DFT results

| Compound | Space group | System | Functional | Remark | ΔE_sub [eV] |
|---|---|---|---|---|---|
| Hf4CuP | P4/mcc | Ni substituting for Cu, 1 in 4 | r²SCAN | - | -0.53 |
| tetragonal silver zinc tin sulfide | I-42m, tetragonal | point defect As_Sn, substitution level 1/4 | SevenNet-l3i5 (machine-learned potential) | - | 1.38 |
| orthorhombic Cu3VSe2Te2 | Cmm2, orthorhombic | point defect Bi_Te, substitution level 1/8 | PBEsol | - | 1.57 |
| weberite (Na2MgAlF7) | - | point defect O_F (next to 1 Al), substitution level 1/28 | r²SCAN | - | 4.05 |
| monoclinic Ba4PoI4 | C2/m, monoclinic | point defect Te_I (5-fold site), substitution level 1/12 | WC | doubtful: it includes the strain energy of another functional's geometry | -0.47 |
| tetragonal VMoRu | P4/nmm, tetragonal | point defect Cr_V, substitution level 1/8 | SevenNet-l3i5 (machine-learned potential) | doubtful: it relaxed to a cell whose proportions differ from the given one's by over 8% | 0.47 |
| tetragonal Sc4CSb2 | I4/mmm, tetragonal | point defect Pb_Sb, substitution level 1/10 | PBEsol | - | 0.80 |
| Sn5S8Se2 | P-3m1 | Cl substituting for S (site 3 of 4), 1 in 24 | HSE06+D3(BJ) | doubtful: it includes the strain energy of another functional's geometry | 0.28 |
| monoclinic SrSc2Te4 | P21/m, monoclinic | point defect Ag_Sr, substitution level 1/4 | HSE06 | doubtful: it includes the strain energy of another functional's geometry | 4.31 |
| tetragonal CrPd6Ga | P4/mmm, tetragonal | point defect Co_Pd (next to 4 Cr and 8 Pd), substitution level 1/24 | HSE06 | doubtful: the cells may be in different spin or electronic states, so their differences needn't come from the stated change | -1.07 |
| trigonal Ag5Pb2O6 | P-31m, trigonal | point defect C_O, substitution level 1/12 | MACE-MPA-0 (machine-learned potential) | - | 4.95 |
| tetragonal ScZrAl | I4mm, tetragonal | point defect Ta_Zr, substitution level 1/9 | r²SCAN | - | 0.67 |
| Hf2Ta3VC6 | P3m1 | Sc substituting for Hf (site 2 of 2), 1 in 8 | PET-MAD-S 1.6 (machine-learned potential) | - | 0.36 |
| TiMnCoSn | F-43m | Mo substituting for Mn, 1 in 8 | r²SCAN | - | 0.79 |
| orthorhombic In7Sn5 | Pmm2, orthorhombic | point defect Cd_Sn (next to 6 In and 6 Sn), substitution level 1/15 | r²SCAN | - | -0.17 |
| monoclinic Cd5HgO6 | C2/m, monoclinic | point defect Zn_Cd (site 2 of 3), substitution level 1/15 | PBEsol | - | -0.19 |
| monoclinic Rb2CaBr4 | C2/m, monoclinic | point defect Se_Br (next to 2 Ca), substitution level 1/20 | r²SCAN | - | 2.64 |
| wurtzite indium arsenide | - | point defect Au_In, substitution level 1/18 | PBEsol | doubtful | 1.52 |
| trigonal ordered TaW0.5Mo0.5Se4 | P3m1, trigonal | point defect I_Se (site 1 of 8), substitution level 1/24 | r²SCAN+SOC | doubtful: it includes the strain energy of another functional's geometry | 0.47 |
| Mo3ReSe8 | Imm2 | As substituting for Se (site 4 of 4), 1 in 16 | LDA | doubtful: it includes the strain energy of another functional's geometry | 0.11 |
| tetragonal Ag3PSe4 | I-42m, tetragonal | point defect Pb_Ag (site 1 of 2), substitution level 1/12 | HSE06 | doubtful: it includes the strain energy of another functional's geometry | 0.72 |
| hexagonal CuCNS | P63mc, hexagonal | point defect Zn_Cu, substitution level 1/8 | PET-OMat-S (machine-learned potential) | - | -0.21 |
| trigonal hafnium digermanide | P3212, trigonal | point defect Sc_Hf, substitution level 1/9 | BEEF-vdW | doubtful: it includes the strain energy of another functional's geometry | 0.04 |
| K2NiF4-type Ca2SiO4 | I4/mmm | Mo substituting for Si, 1 in 5 | r²SCAN+rVV10 | doubtful: the run may have ended in a false, metastable or unconverged electronic or spin state | 4.14 |